DFT results

Ca6S5Se (C2/m), -1% uniaxial strain along [100] | GW (G₀W₀@PBEsol) | calculated smallest direct gap: 4.528 eV